Computed values

With MS2, we obtain for ordered Hf$_{0.5}$Zr$_{0.5}$GeO$_{4}$ in No. 82 (remark: doubtful: it includes the strain energy of another functional's geometry) an enthalpy of formation of -2.64 eV per atom.
Calculations on W$_{3}$MnCo$_{4}$P$_{4}$ in No. 6 (+1.6% equibiaxial strain in (010)) with GGA-PBEsol yield a cell volume per atom of 11.8 Å3/atom.
Calculations on NiAg$_{3}$ in No. 123 (-1.5% uniaxial deformation along [110], cell otherwise fixed) with EAM (force field) yield a strain energy of 1.629 meV/atom and a uniaxial normal stress (compression negative) of -2.216 GPa.
Calculations on tetragonal lanthanum dicarbide (4 GPa) with revPBE+D3(BJ) yield a density of states N(E) averaged over approximately E$_{F}$ ± 0.2 eV of 0.330 states/eV per atom and a Fermi velocity averaged over the Fermi surface of 7.400 10⁵ m/s.
Calculations on ordered Ge$_{0.5}$Si$_{2.5}$N$_{4}$ in No. 6 with PET-MAD-S 1.6 (machine-learned potential) yield an enthalpy of formation of -1.11 eV per atom.
Calculations on Ti$_{3}$Nb$_{3}$Al$_{2}$C$_{4}$ in No. 156 (+2% [11-20] uniaxial strain) with GGA-PBEsol yield an avg. transverse strain ε$_{T}$ of -0.475 %.
Calculations on silver aluminum telluride in No. 6 with r²SCAN (remark: doubtful: the average over energy may be far from the value at the Fermi level itself, and can even change the other way) yield a density of states N(E) averaged over approximately E$_{F}$ ± 0.4 eV of 0.436 states/eV per atom.
With r2SCAN+rVV10, we obtain for a two-dimensional (2D) nanosheet of ordered ZrS$_{1.5}$Se$_{0.5}$ an electron affinity χ of 5.27 eV.
Calculations on Ag$_{6}$AlSb in No. 25 with GGA-PBE yield a density of states N(E) averaged over approximately E$_{F}$ ± 0.2 eV of 0.282 states/eV per atom.
Calculations on ordered InP$_{0.25}$Sb$_{0.75}$ in No. 25 with GGA-PBEsol yield a lowest Γ-point phonon frequency excluding acoustic modes (imaginary reported as negative) of 36.44 1/cm.
Calculations on SnC$_{7}$ in No. 146 with GFN1-xTB (tight binding) yield a calculated lowest direct bandgap of 1.498 eV.
With HSE, we obtain for Cr$_{2}$TiS$_{4}$ in No. 12 (+2% [001] uniaxial strain) a largest on-site spin moment of 2.802 μ_B.